Nb$_2$OsB$_2$ [P4/mnc], relaxed using the r2SCAN functional; r2SCAN + Boltzmann transport with a constant mean free path (remark: this method missed its lab check; the bands' parts of the mean Hall coefficient nearly cancel, so unequal scattering could change even its sign); ordinary weak-field Hall coefficient at 295 K (negative if electron-like) (field along a): 5.08 ×10⁻¹⁰ m³/C; ordinary weak-field Hall coefficient at 295 K (negative if electron-like) (field along c): -5.32 ×10⁻¹⁰ m³/C; ordinary weak-field Hall coefficient at 295 K (negative if electron-like) (averaged over directions): 1.61 ×10⁻¹⁰ m³/C
Si-I, fluorine–platinum complex (F$_{\mathrm{i}}$–Pt$_{\mathrm{Si}}$), spin-1/2 center with charge 0, near-Cs symmetry; PBEsol on HSE06 geometries (remark: not a gapped ground state in this method; sensitive to the k-mesh); net spin on all the F atoms: 0.01 electrons; net spin on all the Pt atoms: 0.13 electrons; net spin on all the Si atoms: 0.86 electrons
amorphous In-Ga-Zn oxide (In:Ga:Zn = 4:2:3), In atom (with a share of the trapped electrons; neighbours O at 2.12, 2.20, 2.21, 2.23 and 2.29 Å; nearest metal In at 2.81 Å; 2.09 Å from the defect) at an O vacancy (charge 0; the missing O was bonded to 3 In; nearest metals In at 1.5 Å, In at 2.1 Å, In at 2.5 Å, Zn at 2.8 Å and Zn at 3.3 Å); LAK ΔSCF on r2SCAN geometries (remark: not checked against measurements; a learned potential made the glass); core-level In 3d binding-energy shift (relative to its element's mean in the defect-free film): -0.52 eV
XeF2 adsorbed on bare monoclinic HfO2(-111), coverage 0.76 per nm², intact; r2SCAN+rVV10 (remark: at best metastable, as a reacted form is lower in r2SCAN+rVV10); deformation energy of the surface: 0.22 eV; deformation energy of the adsorbate: 0.10 eV; interaction energy of the deformed adsorbate and surface: -1.30 eV; nonlocal dispersion term of the adsorption energy: -0.27 eV; zero-point energy change on adsorption: 0.02 eV; highest harmonic wavenumber of the adsorbate: 553 cm-1